DFT results

HISS predicts that N on O's site in cubic Y2O3 in Ia-3 (net spin 1 μB at charge +4 and 2 μB at charge +3, in a metastable form at charge +3) (remark: it has rearranged away from the named sites; one charge is never the lowest (negative U); a lower electronic state was found; from an extrapolated curve; such barriers missed their lab check, and real ones can be far lower) has a classical electron trapping barrier from configuration-coordinate potential energy curves, defect charge +4 before capture of 0.83 eV.
HSE06 hybrid DFT gives interstitial hydrogen in cuprite (Cu2O) (net spin 1 μB at charge 0 and 0 μB at charge -1, in a metastable form at charge -1) (remark: such barriers missed their lab check, and real ones can be far lower) a classical electron trapping barrier from configuration-coordinate potential energy curves, defect charge 0 before capture of 0.07 eV and a Marcus barrier for electron capture in charge state 0 of 0.04 eV.
HISS gives F on O's site next to a vacancy of O in alpha-Al2O3 in R-3c (net spin 1 μB at charge +2 and 0 μB at charge +1) (remark: the pair isn't bound at some charges; such barriers missed their lab check, and real ones can be far lower) a classical electron trapping barrier from configuration-coordinate potential energy curves, defect charge +2 before capture of 2.16 eV, a Marcus barrier for electron capture in charge state +2 of 1.56 eV, a classical thermal barrier for hole capture from the 1D configuration-coordinate model, starting charge state +1 of 0.97 eV and a Marcus-theory energy barrier to hole capture, initial charge +1 of 0.99 eV.
HSE06 hybrid DFT gives a titanium dopant on a hafnium site in zircon-type HfSiO4 (net spin 0 μB at charge 0 and 1 μB at charge -1) (remark: such barriers missed their lab check, and real ones can be far lower) a classical electron trapping barrier from configuration-coordinate potential energy curves, defect charge 0 before capture of 1.59 eV, a Marcus barrier for electron capture in charge state 0 of 1.64 eV, a classical thermal barrier for hole capture from the 1D configuration-coordinate model, starting charge state -1 of 2.37 eV and a Marcus-theory energy barrier to hole capture, initial charge -1 of 2.08 eV.